Task: estimate the MACE-MPA-0 (machine-learned potential) result for Ba2MgCu in R3m.
Answer: elastic constant C44 5.41 GPa, Hill-averaged Poisson ratio 0.261, polycrystalline longitudinal sound velocity 2.194 km/s, v_t (polycrystal) 1.248 km/s and Debye temperature derived from elastic moduli 119.1 K

Task: estimate the PET-MAD-S 1.6 (machine-learned potential) result for Ca₄ZnIn in P4/mmm.
Answer: elastic constant C44 21.05 GPa, Hill-averaged Poisson ratio 0.220, polycrystalline longitudinal sound velocity 4.020 km/s, v_t (polycrystal) 2.409 km/s and Debye temperature derived from elastic moduli 250.5 K

Q: What does PBEsol give for In₇P₄Sb₃ in R3m?
A: The elastic constant C44 is 21.77 GPa, the Hill-averaged Poisson ratio is 0.294, the empirically estimated Vickers hardness is 3.828 GPa, the polycrystalline longitudinal sound velocity is 4.067 km/s, the v_t (polycrystal) is 2.196 km/s and the Debye temperature derived from elastic moduli is 237.1 K.

Q: What does MACE-MPA-0 (machine-learned potential) give for BGaAlP₃ in P3m1?
A: The elastic constant C44 is 37.13 GPa, the Hill-averaged Poisson ratio is 0.318, the empirically estimated Vickers hardness is 5.740 GPa, the polycrystalline longitudinal sound velocity is 6.745 km/s, the v_t (polycrystal) is 3.487 km/s and the Debye temperature derived from elastic moduli is 445.6 K.

Q: What does PET-OMAD-S (machine-learned potential) give for Ir₂PtAl₄ in R3̄m?
A: The elastic constant C44 is 75.80 GPa, the Hill-averaged Poisson ratio is 0.296, the polycrystalline longitudinal sound velocity is 5.143 km/s, the v_t (polycrystal) is 2.766 km/s and the Debye temperature derived from elastic moduli is 373.9 K.

Task: estimate the HSE06 result for RuNiZn2 in P4/mmm.
Answer: elastic constant C44 116.2 GPa

Q: What does AM05 give for VCoSi in F4̄3m?
A: The elastic constant C44 is 119.9 GPa, the Hill-averaged Poisson ratio is 0.267, the polycrystalline longitudinal sound velocity is 7.788 km/s, the v_t (polycrystal) is 4.390 km/s and the Debye temperature derived from elastic moduli is 621.8 K.

Q: What does PET-OMAD-S (machine-learned potential) give for Cs₂Sr₂BiAs in P4mm?
A: The elastic constant C44 is 3.57 GPa, the Hill-averaged Poisson ratio is 0.314, the polycrystalline longitudinal sound velocity is 2.334 km/s, the v_t (polycrystal) is 1.215 km/s and the Debye temperature derived from elastic moduli is 114.7 K.

Q: What does PET-OMAD-S (machine-learned potential) give for CaTe₂ in I4/mcm?
A: The elastic constant C44 is 23.02 GPa and the Hill-averaged Poisson ratio is 0.242.

Task: estimate the SevenNet-0 (machine-learned potential) result for ordered LiPbP₀.₅Sb₀.₅ in R3m.
Answer: elastic constant C44 0.96 GPa and Hill-averaged Poisson ratio 0.446

Task: estimate the MACE-MPA-0 (machine-learned potential) result for ordered Rb₀.₅K₀.₅Se₀.₅S₀.₅ in P3m1.
Answer: elastic constant C44 7.38 GPa, Hill-averaged Poisson ratio 0.271, polycrystalline longitudinal sound velocity 3.115 km/s, v_t (polycrystal) 1.746 km/s and Debye temperature derived from elastic moduli 175.2 K

Q: What does PET-MAD-S 1.6 (machine-learned potential) give for Ba₂Ca₃Ge in R3̄m?
A: The elastic constant C44 is 12.31 GPa, the Hill-averaged Poisson ratio is 0.325, the polycrystalline longitudinal sound velocity is 2.707 km/s, the v_t (polycrystal) is 1.377 km/s and the Debye temperature derived from elastic moduli is 134.8 K.

Q: What does PET-MAD-S 1.6 (machine-learned potential) give for ordered Nb₀.₇₅Ta₀.₂₅Mo in P4/mmm?
A: The elastic constant C44 is 52.60 GPa, the Hill-averaged Poisson ratio is 0.317, the polycrystalline longitudinal sound velocity is 4.864 km/s, the v_t (polycrystal) is 2.516 km/s and the Debye temperature derived from elastic moduli is 327.2 K.

Task: estimate the PET-OMat-S (machine-learned potential) result for MnCo₂Al₃ in P4/mmm.
Answer: elastic constant C44 136.9 GPa, Hill-averaged Poisson ratio 0.262, polycrystalline longitudinal sound velocity 6.898 km/s, v_t (polycrystal) 3.917 km/s and Debye temperature derived from elastic moduli 565.3 K

Task: estimate the PET-MAD-S 1.6 (machine-learned potential) result for ordered Ga₀.₆Al₀.₄P₀.₄Sb₀.₆ in R3m.
Answer: elastic constant C44 31.06 GPa, Hill-averaged Poisson ratio 0.259, empirically estimated Vickers hardness 5.120 GPa, polycrystalline longitudinal sound velocity 4.814 km/s, v_t (polycrystal) 2.744 km/s and Debye temperature derived from elastic moduli 308.7 K

Task: estimate the PBEsol result for NiZrO₃ in R3̄.
Answer: elastic constant C44 67.91 GPa, highest Gamma-point phonon wavenumber of the calculated cell 638.0 cm^-1, maximum local spin moment 1.559 μB, Hill-averaged Poisson ratio 0.344, polycrystalline longitudinal sound velocity 6.572 km/s and v_t (polycrystal) 3.201 km/s